Computed values

- VN (space group P6_3/mmc, no. 194): DFT-LDA DOS near E_F (about ±0.4 eV) 0.514 states/eV per atom
- InTe (space group C2/m, no. 12), (010) surface plane, thickness t = 8.9 Å: PBE+D3(BJ) electron affinity (EA) 4.38 eV
- Ru (space group Fm-3m, no. 225): GGA-PBE DOS near E_F (about ±0.4 eV) 1.126 states/eV per atom
- LaB5P (space group P4mm, no. 99), (110) surface plane, thickness t = 11.9 Å: GGA-PBE (remark: doubtful: the cells may differ in a second way, such as a distortion that only some of them made, so their differences needn't come from the stated change) z_max − z_min of the slab's atomic positions 11.41 Å